Computed values

ZnEuS₂ (R3̄m)
functional: PBE
mean Fermi velocity: 1.379 10⁵ m/s
largest spin moment on one atom: 6.594 μB

Cu3Au-type AuAg₃
functional: WC
remark: doubtful
mean Fermi velocity: 11.12 10⁵ m/s

InCu (Pm3̄m)
functional: SCAN
remark: doubtful
mean Fermi velocity: 11.38 10⁵ m/s

Ga₂AsBi (P4̄m2)
functional: PBEsol
remark: doubtful
mean Fermi velocity: 9.422 10⁵ m/s

rock-salt silver monofluoride
functional: LDA
mean Fermi velocity: 2.161 10⁵ m/s

SnZn₂Ag (F4̄3m)
functional: RPBE
mean Fermi velocity: 10.88 10⁵ m/s

Li2ScTa (Pmm2), +1.5% uniaxial strain along [100]
functional: vdW-DF2
mean Fermi velocity: 2.841 10⁵ m/s
energy relative to the unstrained cell: 1.206 meV/atom
uniaxial stress, positive in tension: 1.176 GPa

elemental cadmium (Cd) (P6/mmm)
functional: LDA
remark: doubtful
mean Fermi velocity: 13.28 10⁵ m/s